Computed values

TiNiSi(21-31) surface [P-62m, hexagonal] | r2SCAN | γ_surf: 2.40 J/m^2
PmTaBr8 [P-1, triclinic] | r2SCAN | E_f: -1.51 eV per atom
Cu2RuS3 [Pca2_1, orthorhombic] | r2SCAN+rVV10 | calculated band gap Eg: 0.58 eV
IrSiO4 [P2_1, monoclinic] | r2SCAN (remark: the magnetic order is undecided) | maximum local magnetic moment: 0.08 μB | saturation magnetisation μ_0M_s: 0.02 T | magnitude of the spin polarisation P at the Fermi energy: 3 %